## trigonal Zr26Li12N39 in No. 147
r²SCAN results
volumetric mass density: 5.37 g/cm3
ΔE vs. competing phases: 76 meV atom⁻¹
atomisation energy per atom: 6.22 eV per atom
total DOS at the Fermi energy: 0.17 per eV per atom

## Ta3VP4 in P63/mmc
r²SCAN results
volumetric mass density: 9.62 g/cm3
ΔE vs. competing phases: 13 meV atom⁻¹
atomisation energy per atom: 6.25 eV per atom
total DOS at the Fermi energy: 0.14 per eV per atom

## tetragonal Al2Ti in No. 141
OFR2 results
volumetric mass density: 3.62 g/cm3
total DOS at the Fermi energy: 0.34 per eV per atom
experiment: density = 3.512 g/cm³ (X-ray density)

## orthorhombic MgNa2Cl4 in No. 74
r2SCAN+rVV10 results
volumetric mass density: 2.09 g/cm3
ΔE vs. competing phases: 38 meV atom⁻¹
atomisation energy per atom: 3.48 eV per atom